- HfWO4 (space group Cmmm), Mo substituting for W, 1 in 4: PBEsol unit-cell edge length a 6.747 Å, cell length b 6.867 Å, c-axis length 3.082 Å, mean distance between the dopant and its 6 nearest neighbours 2.094 Å, lattice volume change on a per-atom basis 0.597 %
- monoclinic ordered Sc₀.₂₅In₀.₅Al₀.₂₅N (space group C2/m, #12): PBEsol unit-cell edge length a 10.47 Å, cell length b 3.168 Å, c-axis length 5.491 Å
- triclinic ordered K₂NaAlAs₁.₅P₀.₅ (space group P1, #1): PBE unit-cell edge length a 6.471 Å, cell length b 6.776 Å, c-axis length 8.847 Å
- tetragonal chromium orthoniobate (space group I4̄m2, #119): PBEsol unit-cell edge length a 3.873 Å, c-axis length 9.449 Å, crystallographic density Dx 4.894 g cm⁻³, avg. NN distance rNN 1.974 Å, shortest interatomic contact 1.974 Å
- orthorhombic Al₈As₇Bi (space group Pmm2, #25): PBEsol unit-cell edge length a 4.076 Å, cell length b 8.160 Å, c-axis length 11.50 Å
- B31 nickel monosilicide, silver at the nickel position, 1/16 substitution: PBE unit-cell edge length a 5.204 Å, cell length b 3.405 Å, c-axis length 5.652 Å, mean distance between the dopant and its 10 nearest neighbours 2.603 Å, lattice volume change on a per-atom basis 2.491 %
- rhombohedral SnPbSe₂ (space group R3̄m, #166): PBEsol unit-cell edge length a 4.259 Å, c-axis length 20.89 Å
- Ge5C3 (space group Pmm2), P substituting for C (site 2 of 2), 8.33% P: PBEsol unit-cell edge length a 3.439 Å, cell length b 7.010 Å, c-axis length 4.896 Å, mean distance between the dopant and its 4 nearest neighbours 2.308 Å, lattice volume change on a per-atom basis 4.071 %
- TiSeTe (space group P3m1): PBE+D3(BJ) unit-cell edge length a 3.577 Å, c-axis length 6.218 Å, crystallographic density Dx 6.132 g cm⁻³, avg. NN distance rNN 2.607 Å, mean layer spacing 6.218 Å; vs expt.: TiSeTe (CdI2 type, P-3m1): density = 5.79 g/cm³ (X-ray diffraction)
- trigonal NbSiC₂ (space group P3m1, #156): PBE unit-cell edge length a 3.219 Å, c-axis length 11.02 Å, crystallographic density Dx 4.870 g cm⁻³, avg. NN distance rNN 1.975 Å, shortest interatomic contact 1.919 Å
- monoclinic ordered Hf₀.₅Ti₀.₅O₂ (space group Pc, #7): PBEsol unit-cell edge length a 4.840 Å, cell length b 5.268 Å, c-axis length 4.976 Å
- orthorhombic ordered MoS₁.₅Se₀.₅ (space group Pmn2₁, #31), antimony at the molybdenum position (next to 3 S and 3 Se), 12.5% Sb-doped: PBE+D3(BJ) unit-cell edge length a 3.247 Å, cell length b 12.18 Å, c-axis length 5.626 Å, mean distance between the dopant and its 6 nearest neighbours 2.600 Å, lattice volume change on a per-atom basis 3.548 %
- cubic SnPtS (space group P2₁3, #198), arsenic at the sulfur position, 1/8 substitution: PBEsol unit-cell edge length a 6.126 Å, mean distance between the dopant and its 4 nearest neighbours 2.519 Å, lattice volume change on a per-atom basis 0.804 %
- monoclinic ordered W₀.₅Mo₀.₅Se₂ (space group C2/m, #12), bismuth at the molybdenum position, 1/4 substitution: PBE+D3(BJ) unit-cell edge length a 25.92 Å, cell length b 3.373 Å, c-axis length 5.864 Å, mean distance between the dopant and its 6 nearest neighbours 2.758 Å, lattice volume change on a per-atom basis 5.131 %
- hexagonal VMoS₄ (space group P6̄m2, #187), iodine at the sulfur position (next to 3 Mo), 1/16 substitution: PBE+D3(BJ) unit-cell edge length a 3.157 Å, c-axis length 11.93 Å, mean distance between the dopant and its 3 nearest neighbours 2.730 Å, lattice volume change on a per-atom basis 1.777 %
- CoTiO3 (space group R-3): PBE unit-cell edge length a 5.063 Å, c-axis length 14.00 Å; vs expt.: a = 5.066, c = 13.918 Å (ilmenite type, 298 K, X-ray diffraction)
- monoclinic ordered W₀.₅Mo₀.₅S₁.₂₅Se₀.₇₅ (space group Pm, #6): PBE+D3(BJ) unit-cell edge length a 5.533 Å, cell length b 3.200 Å, c-axis length 12.44 Å, crystallographic density Dx 7.216 g cm⁻³, avg. NN distance rNN 2.432 Å, angle between the a and c axes of the conventional cell 90.49 °
- trigonal ordered GaTe₀.₂₅Se₀.₃₇₅S₀.₃₇₅ (space group P3m1, #156), germanium at the gallium position (site 2 of 8), 1/24 substitution: PBE+D3(BJ) unit-cell edge length a 3.793 Å, c-axis length 31.73 Å, mean distance between the dopant and its 4 nearest neighbours 2.628 Å, lattice volume change on a per-atom basis 0.194 %
- hexagonal NbMnC₂ (space group P6₃/mmc, #194): PBEsol unit-cell edge length a 2.819 Å, c-axis length 11.00 Å, crystallographic density Dx 7.540 g cm⁻³, avg. NN distance rNN 2.071 Å, shortest interatomic contact 2.005 Å
- orthorhombic Co₂Fe₅ (space group Fmmm, #69), platinum at the cobalt position, biaxial ε∥ = +1.2% in (001) ({110} in cubic indices), 12.5% Pt: PBE unit-cell edge length a 2.871 Å, cell length b 4.078 Å, c-axis length 28.18 Å, mean distance between the dopant and its 8 nearest neighbours 2.525 Å, lattice volume change on a per-atom basis 0.973 %
- LiAg2 (space group P-3m1), In substituting for Ag, 1 in 18: PBE unit-cell edge length a 2.915 Å, c-axis length 6.999 Å, mean distance between the dopant and its 12 nearest neighbours 2.940 Å, lattice volume change on a per-atom basis 1.456 %
- wurtzite AlAs (space group P63mc), Sn substituting for Al, 1 in 24: PBEsol unit-cell edge length a 4.020 Å, c-axis length 6.603 Å, mean distance between the dopant and its 4 nearest neighbours 2.669 Å, lattice volume change on a per-atom basis 1.194 %
- tetragonal gallium monoarsenide (space group I4̄m2, #119), cadmium at the gallium position, biaxial ε∥ = -3% on (001), doping level 1/16: PBEsol unit-cell edge length a 3.883 Å, mean distance between the dopant and its 4 nearest neighbours 2.538 Å, lattice volume change on a per-atom basis 0.789 %
- rhombohedral bismuth triselenide (space group R3̄m, #166): PBE+D3(BJ) unit-cell edge length a 4.145 Å, c-axis length 28.31 Å, crystallographic density Dx 7.745 g cm⁻³, avg. NN distance rNN 2.905 Å, mean layer spacing 9.437 Å; vs expt.: a = 4.138, c = 28.64 Å (tetradymite type, hexagonal axes), density = 7.51 g/cm³ (tetradymite)